amorphous InGaZnO4 (cooled at 3 K/ps), O atom (neighbours Ga at 1.92 Å (which has 3 O), In at 2.22 Å (6 O), In at 2.24 Å (5 O), In at 2.24 Å (5 O); 2.85 Å from the defect) at an O vacancy holding one H (charge 0; as H on metal; the missing O was bonded to 3 Ga; nearest metals Ga at 1.7 Å, Ga at 1.9 Å, Ga at 2.2 Å, Ga at 3.0 Å and Zn at 3.4 Å) | LAK on r2SCAN geometries (remark: a learned potential made the glass; this form is never the stable one in HSE06) | s-like net spin within the atom's PAW radius 0.004 electrons | np↑ − np↓ within the atomic PAW sphere 0.047 electrons